According to HSE06, substitutional silicon on the hafnium site neighboring substitutional silicon on the hafnium site (Si_Hf–Si_Hf) in ferroelectric orthorhombic hafnium dioxide (charge -1, spin 1/2, about C1 symmetry, nucleus: O with 1 Si at 1.67 Å and 2 Hf at 2.05 to 2.24 Å, 1.67 Å from the atom with the most spin) (remark: this charge is never the stable one; the electron may be partly the host's own; the sign means little, as η is near 1) has a nuclear quadrupole coupling constant of ¹⁷O of 3.61 MHz and a quadrupole asymmetry parameter of 0.94.